Crystal  System  Theory  Remark  Result
splitting of an adsorbed CF species into atomic C and atomic F, both adsorbed on Rh(111)  -  optB88-vdW//rev-vdW-DF2  not checked against measurements  ΔE_rxn (species adsorbed separately) 0.41 eV
Si2H6(ads) → SiH3SiH2(ads) + H(ads) on NiSi(111) with mixed Ni/Si termination  -  r2SCAN+rVV10//rev-vdW-DF2  not checked against measurements  ΔE_rxn (species adsorbed separately) -1.34 eV
amorphous Al2O3 with 7.2 OH per nm²  reaction [C2H5O]* + MoCl5 → Cl* + [C2H5O]MoCl4 at a full inhibitor layer of ethanol (bound by EtOH + OH* → C2H5O* + H2O; 5.4 per nm²), less one molecule per cell,, 1.11 nm² cell  HSE06-D3(BJ)//r2SCAN+rVV10  not checked against measurements; one patch of a glass that a learned potential made; the slab has a lower form  overall energy change of reaction from isolated reactants to isolated products 0.14 eV
reaction Ti(CH3)2(Cp)* → Ti(CH3)(Cp)* + CH3* on Al-terminated Al3Ti(110)  -  RPBE//rev-vdW-DF2  this method puts whole depositions too far uphill  ΔE_rxn (species adsorbed separately) -0.20 eV
elementary step PH3* + * → PH2* + H* on tetragonal MoSi2(112) with Si termination  -  RPBE//rev-vdW-DF2  not checked against measurements  ΔE_rxn (species adsorbed separately) -0.85 eV
amorphous HfO2 surface bearing 6.7 OH groups per nm²  reaction OH* + EtOH → OEt* + H2O (EtOH = ethanol), 1.19 nm² cell  ωB97M-V//r2SCAN+rVV10  not checked against measurements; one patch of a glass that a learned potential made  E(adsorbed products) − E(separated reactants) -1.03 eV; overall energy change of reaction from isolated reactants to isolated products -0.05 eV; desorption energy E_des of the gas-phase product 0.98 eV
clean Pt(111)  reaction Ru(tmm)(CO)3 → Ru(tmm)(CO)2* + CO* (Ru(tmm)(CO)3 = tricarbonyl(trimethylenemethane)ruthenium) at a full inhibitor layer of (dimethylamino)trimethylsilane (bound by SiMe3(NMe2) → SiC5H14N* + ½ H2; 1.8 per nm²), 1.67 nm² cell  optB88-vdW//r2SCAN+rVV10  not checked against measurements; the inhibitors move aside, over an unknown barrier  E(adsorbed products) − E(separated reactants) -1.62 eV
splitting of SiH2OH* into SiH2* and OH* on the tetragonal WSi2(112) surface with silicon as the outermost layer  -  rev-vdW-DF2  not checked against measurements  ΔE_rxn (species adsorbed separately) -0.37 eV